Simulation summary

BaRuAuP in P4/nmm | r2SCAN meta-GGA | P 3p orbital occupancy per atom: 3.8 | phosphorus 3p band centre (filled states only, Fermi level at zero): -4.32 eV